Calculated properties

tetragonal Mo3W2Ta in #123 | PBEsol | c33 503.5 GPa | c44 113.5 GPa | orientationally averaged unscreened plasma frequency 7.291 eV | bare in-plane plasma frequency ωp,ab 7.375 eV | free-carrier plasma energy in the c direction 7.120 eV | orientation-averaged ρλ product 7.924 10⁻¹⁶ Ω m²